Within DFT (LDA), Ca₃Fe₂PbO₉ (space group P3̄m1) is found to have a density of states within about 0.4 eV of the Fermi energy of 0.297 states/eV per atom, a spin polarization near the Fermi level of -68.06 % and a largest local magnetic moment (spin contribution) of 2.200 μ_B.
Within DFT-PBEsol, La₂Zn₂AsSbO₂ (space group P4mm) is found to have a cell volume per atom of 19.5 Å³ per atom.
Within DFT (r2SCAN), WC-type NbN (space group P-6m2) (at 7.5 GPa) (remark: without LO-TO splitting) is found to have a highest-frequency Γ mode without LO–TO splitting of 560 cm-1.
Within DFT (LDA), CdZnIn4O8 (space group F-43m) (remark: doubtful: it includes the strain energy of another functional's geometry) is found to have a formation energy of -1.75 eV atom⁻¹.
Within DFT-PBEsol, ordered Sc₀.₅In₀.₂₅Al₀.₂₅N (space group R3m) is found to have a harmonic average of the effective mass of holes over crystal directions of 0.612 m0, a GH of 135.3 GPa, a Young's modulus (Voigt–Reuss–Hill average) of 334.8 GPa, an elastic stiffness coefficient c11 of 412.2 GPa and an elastic stiffness coefficient c12 of 127.7 GPa.
Ti₆Al₃CN₂ (space group C2/m) was studied in DFT-PBEsol, where its Debye temperature from elastic constants equals 677.0 K.
Within DD-PBE0, Li₂TlAlSe₄ (space group I4̄) (-3% (001) biaxial strain) is found to have a computed band gap Eg of 2.43 eV.
BiSbGeO₅ (space group Cm) was studied in hybrid DFT (HSE06), where its computed band gap Eg equals 3.52 eV.
Within DFT-PBEsol, CsLiCdTe₂ (space group I4̄m2) is found to have a Debye temperature from elastic constants of 160.6 K.
NaGeAs (space group P6₃mc) was studied in PET-OMat-S (machine-learned potential), where its cell volume per atom equals 24.4 Å³ per atom.
Within HSE03, K₆Zn₃O (space group C2/m) is found to have a density of states within about 0.2 eV of the Fermi energy of 0.399 states/eV per atom.
Within hybrid DFT (HSE06), Rh₂In₂Sn (space group P3̄m1) (remark: doubtful: it includes the strain energy of another functional's geometry) is found to have a formation energy of -0.60 eV atom⁻¹.
HfPdNiAl (space group P6₃mc) was studied in AM05, where its cell volume per atom equals 15.3 Å³ per atom.
Within r2SCAN+SOC, Sc₂TaC₂ (space group C2/c) is found to have a cell volume per atom of 14.5 Å³ per atom.
Within MACE-MPA-0 (machine-learned potential), CuPt3Al8 (space group Pm-3m) is found to have a bulk elastic modulus of 114 GPa.
Within DFT (r2SCAN), Al3InPAsSb2 (space group Amm2) is found to have a cell volume per atom of 26.7 Å³ per atom.
Within DFT (r2SCAN), Hf₂VSi₂Ge (space group Cmmm) (in the Ti₂VSi₂Ge lattice) is found to have a density of states within about 0.2 eV of the Fermi energy of 0.485 states/eV per atom.
Within rMS-RPBEl, Cd₃In₂GaP₃Se₃ (space group Cm) is found to have an average electron effective mass of 0.07 m0.
GeSi₆C₇ (space group R3m) was studied in HISS+SOC, where its computed minimum direct band gap equals 4.699 eV.
Within BEEF-vdW, CaAs2N4 (space group Cc) is found to have a cell volume per atom of 14.4 Å³ per atom.
Within optB88-vdW, NbNiCuAl (space group P6̄m2) is found to have a cell volume per atom of 14.0 Å³ per atom.
CaSc₂Au₃ (space group P4/mmm) was studied in hybrid DFT (HSE06) (remark: doubtful: it includes the strain energy of another functional's geometry), where its formation energy equals -0.81 eV atom⁻¹.
Within HISS, Rb₂CaMgF₆ (space group Fm3̄m) (at 3 GPa) is found to have a cell volume per atom of 14.7 Å³ per atom.
ordered ZnSe₀.₂₅S₀.₅Te₀.₂₅ (space group I4̄) (+2% (100) biaxial strain) was studied in DFT (r2SCAN), where its strain energy equals 4.500 meV/atom and its mean in-plane normal stress in the tension-positive convention equals 1.576 GPa.
Within rVV10, 3R-NbSe₂ is found to have a density of states within about 0.4 eV of the Fermi energy of 0.757 states/eV per atom and a highest Gamma-point phonon wavenumber of the calculated cell of 266.2 cm-1.
Within DFT-PBEsol, Ga5N2As2Sb (space group R3m) (remark: without LO-TO splitting) is found to have a highest-frequency Γ mode without LO–TO splitting of 607 cm-1.
Within mBEEF, RbCa₂Cl₅ (space group Immm) is found to have a cell volume per atom of 28.3 Å³ per atom.
Within DFT-PBEsol, Sr₂CdO₃ (space group I4/mmm) (at 4 GPa) (remark: doubtful) is found to have a low-frequency dielectric constant of 34.7.
Within rVV10, AlPGeS (space group P3m1) is found to have a bulk elastic modulus of 38 GPa.
Within DFT (r2SCAN), Al4BN5 (space group R3m) is found to have a cell volume per atom of 9.6 Å³ per atom.
Within SCAN+rVV10, Ba₂NaIn (space group Fm3̄m) is found to have a cell volume per atom of 40.8 Å³ per atom.
Nb₂Mo₄IrPt (space group Pmmm) was studied in DFT (r2SCAN), where its cell volume per atom equals 16.0 Å³ per atom.